Calculated properties

one N atom replacing one O atom in a-InGaZnO₄ at a reduced density of 4.75 g/cm³, parent site O, CN = 3: Ga (1.82 Å), In (2.07 Å), In (2.17 Å) / HSE06 (remark: a learned potential made the glass; not checked against measurements, and a related check on crystals missed; a single hole may be bound too weakly; one site in one model) / effective electron–electron correlation energy U 1.24 eV
reaction 2 WOF4(g) + 3 SiCl4(g) + 6 H2(g) → W(s) + WO2F2(g) + 3 SiF2(g) + 12 HCl(g) / rev-vdW-DF2 (remark: this method missed its lab check, putting depositions too far uphill) / reaction energy (electronic) 9.58 eV / Gibbs free energy of reaction at 200 °C and 1 bar partial pressure of each gas 5.24 eV / Gibbs free energy of reaction at 300 °C and 1 bar partial pressure of each gas 4.36 eV / Gibbs free energy of reaction at 400 °C and 1 bar partial pressure of each gas 3.50 eV
bare α-Al2O3(0001), surface Al atom (bonded to 3 O, and to I of the adsorbate; 0.5 Å above the adsorbate-free surface's top heavy atom) beside reacted HfI4 (split into HfI3 (on Al and O) and I (on Al)), coverage 0.73 per nm² / r²SCAN on r²SCAN+rVV10 geometries (remark: other products may be lower) / Bader charge on Al in the ground state 2.44 e / QTAIM charge of Al in the presence of the core hole, including the hole's charge 2.63 e
gas-phase dissociation AlMe(O2CH) → Al(O2CH) + CH3 / ωB97M-V//ωB97X-D3(BJ) (remark: not checked against measurements) / bond dissociation energy (BDE) at 0 K 1.69 eV
the gas-phase ion-pair formation e⁻ + Sn(allyl) → Sn⁺ + allyl⁻ + e⁻ / ωB97M-V//ωB97X-D3(BJ) (remark: not checked against measurements) / thermodynamic threshold (T = 0 K) 8.55 eV
Rh(111) (clean surface), ordered monolayer of the thiol C8H18S (R-SH → RS* + ½ H2, R = octyl) / rev-vdW-DF2 (remark: this kind of calculation missed its lab check) / packing density with the lowest energy per molecule among 4.02, 4.6 and 5.36 4.02 molecules/nm²
amorphous In-Ga-Zn-O (In:Ga:Zn = 2:1:1), O atom (bonded to 2 In and 1 Ga; 1.89 Å from the defect) at an O vacancy (charge +2; the missing O was bonded to 1 In, 1 Ga and 2 Zn; nearest metals Zn at 1.9 Å, Ga at 2.0 Å, In at 2.0 Å, Zn at 2.7 Å and Zn at 3.7 Å) / r2SCAN (remark: not checked against measurements; a learned potential made the glass; includes a lasting rearrangement of the glass; without the cell's charged background, about 0.2 eV higher per unit of positive charge; with the core hole its sign may differ) / initial-state oxygen 1s core-electron binding energy minus its mean value in the film without defects 0.20 eV / initial-state O 1s core-level binding energy shift relative to the same atom in the defect-free structure 0.62 eV
C–H bond cleavage in chemisorbed CH, leaving C and H adatoms on Mo(321) / r²SCAN+rVV10//rev-vdW-DF2 (remark: the same calculation in rev-vdW-DF2 missed its lab check) / forward activation barrier from the adsorbed reactant 0.78 eV
zinc-blende BN, carbon atom occupying a nitrogen lattice site, charge 0, spin 1/2, about C3v symmetry, nucleus: B with 3 N at 1.53 to 1.54 Å and 1 C at 1.74 Å, 1.74 Å from the atom with the most spin / HSE06 (remark: in a test radical the isotropic part was over 25% off the all-electron value) / isotropic ¹¹B hyperfine coupling constant 30.2 MHz / dipolar hyperfine coupling T of ¹¹B (A∥ = a_iso + 2T) 17.7 MHz
amorphous In-Ga-Zn oxide (In:Ga:Zn = 1:4:1), In atom (bonded to 5 O at 2.03 to 2.52 Å), defect-free, quenched sample 1 / LAK on r²SCAN geometries (remark: such values missed their lab check, which had only other elements; a learned potential made the glass) / C_Q(¹¹⁵In) -242 MHz
selenium-doped GaAs (F-43m) with a dopant concentration of 6.9×10²⁰ atoms/cm³ (3.12% of the arsenic replaced), periodically repeated neutral dopants, lattice constants fixed at the undoped r2SCAN values, no SOC / r2SCAN (remark: the same calculation in HSE06 missed its lab check; the sampled k-points may miss some valleys) / Fermi energy E_F above the valence-band maximum (VBM) 1.651 eV / absorption-edge blueshift 0.776 eV / optical m* for n-type carriers 0.204 m0 / unscreened free-carrier plasma energy 2.15 eV
a free-standing (101) film of 8 cation layers cut from polar orthorhombic (Pca21) HfO2, polar axis c, with 3 HF taken up on each face per 36 Å² cell / one-shot HSE06 on r²SCAN+rVV10 orbitals and geometries (remark: not checked against measurements; it may have no barrier to the lower form; sensitive to the arrangement of H; only metastable; the k-mesh can miss a band edge) / E_vac − E_CBM(bulk) at the positive polar face 1.14 eV / electron affinity of the P− face measured from the bulk E_C 3.20 eV